At the PBE level, Hg2PbP2 (P-4m2) (at 6 GPa) shows a ΔV/V_0 of -8.361 %.
According to PBE, Ag3 Cu3 Sn2 (P4mm) (under 10 GPa pressure) has a ΔV/V_0 of -8.795 %.
At the PBEsol level, As2 In4 N1 P1 (P-42m) (under 0.5 GPa pressure) shows a ΔV/V_0 of -0.673 %.
According to PBE+D3(BJ), Nb1 Re1 S2 Te2 (P-6m2) (under 4 GPa pressure) has a ΔV/V_0 of -6.652 %.
According to PBE+D3(BJ), Re1 S2 Se2 W1 (P3m1) (under 4.5 GPa pressure) has a ΔV/V_0 of -6.284 %.
According to PBEsol, As1 Bi1 Ca4 (I4mm) (under 2 GPa pressure) has a ΔV/V_0 of -4.838 %.
According to PBE+D3(BJ), WMoS2Te2 (P-6m2) (at 4 GPa) has a ΔV/V_0 of -5.888 %.
According to PBEsol, ordered Cd0.5Zn0.5O (R3m) (under 4 GPa pressure) has a ΔV/V_0 of -3.174 %.
According to rev-vdW-DF2, Pt1 Re1 Se4 (P3m1) (under 1.5 GPa pressure) has a ΔV/V_0 of -3.364 %.
At the r2SCAN level, C3 Ge1 Pb4 (P-4m2) (under 6 GPa pressure) shows a ΔV/V_0 of -6.898 %.
According to LDA, Hf2RuNiSi2 (R-3m) (at 6 GPa) has a ΔV/V_0 of -3.474 %.
At the PBEsol level, BaPbSn2O6 (P4/mmm) (at 10 GPa) shows a ΔV/V_0 of -5.439 %.
According to PBE, ordered Ta0.2Nb0.8N (R-3m) (under 6 GPa pressure) has a ΔV/V_0 of -1.829 %.
According to PBE, Al1 P2 Sc1 (P3m1) (under 1 GPa pressure) has a ΔV/V_0 of -1.399 %.
At the r2SCAN level, anti-CdCl2-type Cs2O (R-3m) (at 6 GPa) shows a ΔV/V_0 of -21.50 %.
At the PBEsol level, chalcopyrite CGSe (under 2 GPa pressure) shows a ΔV/V_0 of -2.599 %.